formula & symmetry & theory & net magnetization [μB/atom] \\
\hline
trigonal rubidium scandium double tungstate (RbScW₂O₈) & P-3m1, trigonal & DFT-HSE06 & 0.00 \\
KBaNb2O6 & P4/mmm & DFT-r2SCAN & 0.00 \\
tetragonal beryllium monosulfide (BeS) & P4₂/mnm, tetragonal & DFT-HSE06 & 0.00 \\
tetragonal HgB₂Te₄ & I-4, tetragonal & DFT-r2SCAN & 0.00 \\
tetragonal ordered In₀.₇₅Ga₀.₂₅N & I-42m, tetragonal & DFT-r2SCAN & 0.00 \\
Ba3BiN & Pm-3m & DFT-PBEsol & 0.00 \\
monoclinic Ga₂SnCl₈ & C2/m, monoclinic & optB86b-vdW & 0.00 \\
cubic La₃MgCl₃ & Pm-3m, cubic & r²SCAN+rVV10 & 0.00 \\
hexagonal KTl₃ & P6₃/mmc, hexagonal & DFT-r2SCAN & 0.00 \\
CrB4 & Pnnm & DFT-r2SCAN & 0.00 \\
hexagonal Cs₂PoO₃ & P6₃, hexagonal & DFT-r2SCAN & 0.00 \\
hexagonal NbSb & P6₃/mmc, hexagonal & r²SCAN+rVV10 & 0.00 \\
cubic NaPtSb & F-43m, cubic & DFT-r2SCAN & 0.00 \\
orthorhombic K₃Cu₃P₂ & Cmcm, orthorhombic & r²SCAN+rVV10 & 0.00 \\
MgInCl3 & R3m & DFT-r2SCAN & 0.00 \\
tetragonal indium(II) selenide (InSe) & I4/mcm, tetragonal & DFT-r2SCAN & 0.00 \\
orthorhombic PdCd₂ & Pnma, orthorhombic & DFT-r2SCAN & 0.00 \\
cubic YIrBi & F-43m, cubic & r²SCAN+rVV10 & 0.00 \\
monoclinic BiSbI₂ & C2/m, monoclinic & r²SCAN+D4 & 0.00 \\
monoclinic Ac₃ScO₆ & P2₁/c, monoclinic & DFT-r2SCAN & 0.00 \\
MnRhAl2 & P4/mmm & DFT-r2SCAN & 0.65 \\
triclinic Ag₆S₅ & P1, triclinic & DFT-r2SCAN & 0.00 \\
monoclinic KCN₂H & Cm, monoclinic & DFT-r2SCAN & 0.00 \\
orthorhombic YGaC & Cmcm, orthorhombic & r²SCAN+rVV10 & 0.00 \\
TaNiPt & I4mm & DFT-r2SCAN & 0.00 \\
SrB2O4 & C2/c & DFT-r2SCAN & 0.00 \\
monoclinic Ba₂ZnO₂I₂ & C2/m, monoclinic & r²SCAN+rVV10 & 0.00 \\
tetragonal ThPSe & I4/mmm, tetragonal & r²SCAN+rVV10 & 0.00 \\
hexagonal NaLiSn & P6₃/mmc, hexagonal & r²SCAN+rVV10 & 0.00 \\
monoclinic lanthanum sulphate (La₂(SO₄)₃) & C2/c, monoclinic & DFT-r2SCAN & 0.00 \\
BaAl2O4 & I-4 & DFT-r2SCAN & 0.00 \\
trigonal CdSb₂O₆ & P-31m, trigonal & DFT-r2SCAN & 0.00 \\